## TiMoP2 (Imm2)
DFT-r2SCAN results
mean ε2 over 800–2500 nm (interband only, no Drude term): 26